Calculated properties

CdIn4P4Se [R3m]; G₀W₀@r2SCAN; calculated Eg (G0W0): 1.30 eV
Li2Ga7 [R3m]; DFT (r2SCAN); shear modulus μ: 44 GPa; Young's modulus: 105 GPa
Pb2HgO2I2 [C2/m]; optB86b-vdW; volume per atom: 25.8 Å³ per atom
Ag2SiTeS2 [Imm2], Va_Ag^{0} defect, Ag-rich; r2SCAN+rVV10; formation energy E_f: 0.50 eV